compound & symmetry & system & theory & V/N [Å³ per atom] \\
\hline
FePtNi$_{6}$ & P4/mmm & +3% [100] uniaxial strain & PBEsol & 11 \\